Computed values

| formula | space group | system | functional | remark | result |
|---|---|---|---|---|---|
| RuSi | Pm3̄m, #221 | Ca diffusion by exchange with a vacancy, on Ru's site, paired with a vacancy of Ru | r²SCAN | - | Bader charge on Ca at the saddle point 1.15 e; Ca magnetic moment at the saddle point 0 μB; transition-state relaxation volume 17.0 Å^3; minimum Ca-Si distance at the transition state 2.67 Å; minimum Ca-Ru distance at the transition state 2.79 Å |
| wurtzite GaN | P63mc | Ca on Ga's site next to a vacancy of N, charge +2, atom: Ca with 3 N at 2.22 to 2.26 Å, part of the defect | r²SCAN | the vacancy's electrons may be shared out unevenly | ground-state Bader charge of Ca 1.43 e |
| NiSi | Pnma | Ca migration by the vacancy mechanism, on Si's site, paired with a vacancy of Si, axes b < a < c | r²SCAN | - | Bader charge on Ca at the saddle point 1.25 e; Ca magnetic moment at the saddle point 0 μB; transition-state relaxation volume 8.5 Å^3; minimum Ca-Ni distance at the transition state 2.55 Å; minimum Ca-Si distance at the transition state 2.76 Å |
| TiB₂ | P6/mmm, #191 | Ca_Ti center | r²SCAN | - | Ca Bader charge 1.13 e; μ(Ca) 0 μB; Ω_rel 7.9 Å^3; shortest Ca-B interatomic distance 2.43 Å; shortest Ca-Ti interatomic distance 3.03 Å |